| crystal | space group | case | method | result |
|---|---|---|---|---|
| BiScO₄ | Cmmm, #65 | F replacing O, Wyckoff position 4g (0.31, 0, 0) | r²SCAN with HSE06 band edges | transition level ε(+1/0) measured from the VBM 1.74 eV; transition level ε(+1/0) measured down from the CBM 0.01 eV |
| Ti₆Ni₇Al₁₆(110) surface | Fm3̄m, #225 | terminated by 2 Ti (out of Ti₂Al₂), with Ti₂Ni₃Al₈ beneath | DFT (r2SCAN) | work function φ 4.01 eV |
| lithium hexahydroxostannate (Li₂Sn(OH)₆) | P2₁/c, #14 | (010) facet, H-terminated, with half a plane of Li₂O₄H₂, H, O and Sn beneath, from the bulk band edges | hybrid DFT (HSE06) | valence band maximum below the vacuum level 7.44 eV |
| low-temperature monoclinic barium bismuthate(101̄) surface | P2₁/c, #14 | terminated by half a plane of O, with O beneath | DFT (r2SCAN) | scalar surface stress ½ Tr f (positive if tensile) 0.2 N/m |
| Sr2Ni4InSb3 | P-4m2 | (112) surface, ending in NiSb over Sr2Ni2InSb | DFT (r2SCAN) | specific surface energy 0.83 J/m^2 |
| zirconium titanate (ZrTiO₄) | P2/c, #13 | H interstitial defect, growth conditions most conducive to defect formation | r²SCAN with HSE06 band edges | formation energy at the VBM for charge state +1 -2.05 eV; formation energy at the VBM for charge state -1 5.97 eV |
| SmIr₃B₂(0001) surface | P6/mmm, #191 | terminated by half a plane of SmB₂, with 3 Ir beneath | DFT (r2SCAN) | scalar surface stress ½ Tr f (positive if tensile) -1.3 N/m |
| Sr₆Sc₂Al₄O₁₅ | C2, #5 | Sr-on-Sc antisite defect, growth conditions most conducive to defect formation | r²SCAN with HSE06 band edges | defect formation energy at mid-gap 0.35 eV |